Simulation summary

At the transition-state theory on r2SCAN+rVV10 (no better than guessing on published processes) level, the initial uptake of tricarbonyl(trimethylenemethane)ruthenium after the inhibitor butylphosphonic acid (100 Pa; a layer with a one-molecule gap in each cell wherever it stays) on bare Mo(110) versus amorphous SiO2 with 4.1 OH per nm² (precursor at 10 Pa) (remark: this method missed its lab check on sticking probabilities; first steps on ideal surfaces, not a film's selectivity; one patch of a glass that a learned potential made; the reference surface relaxed to a lower form; the slab has a lower form; this approach missed its lab check on selectivity; uptake on Mo(110) may be too low; uptake on SiO2 may be too high) shows a log10 of the uptake rate ratio of Mo(110) to SiO2 at 150 °C of -45.0, a log10 of the uptake rate ratio of Mo(110) to SiO2 at 250 °C of -36.7 and a log10 of the uptake rate ratio of Mo(110) to SiO2 at 350 °C of -30.9.